* RuSnPb7 (space group P-6): DFT (PBEsol) (remark: doubtful: the cell and its end members may not have kept one structure) energy of mixing from RuSn8 and RuPb8 in the P-62m structure 22.39 meV/atom